DFT results

Mg5Cd2O7 [C2/m], -2% biaxial strain in the (001) plane / PBEsol / average volume per atom: 10 Å^3/atom
Ga5P3As2 [R3m] / PBE (remark: doubtful: it includes the strain energy of another functional's geometry) / E_form: -0.4 eV atom⁻¹